Calculated properties

a-InGaZnO4 model prepared by cooling at 3 K/ps, Ga atom (bonded to 4 O; to 5 O without the defect; 3.43 Å from the defect) at an O vacancy holding one H (charge +1; as H on metal; the missing O was bonded to 1 In, 1 Ga and 1 Zn; nearest metals In at 1.7 Å, Ga at 2.1 Å, Zn at 2.2 Å, Zn at 2.8 Å and Ga at 3.0 Å)
functional: r²SCAN
remark: not checked against measurements; a learned potential made the glass; without the cell's charged background, about 0.2 eV higher per unit of positive charge; with the core hole its sign may differ
ΔE_B(Ga 1s, initial state) with respect to the pristine-film Ga average: 0.21 eV
initial-state chemical shift of the Ga 1s XPS binding energy from the same atom's defect-free value: 0.14 eV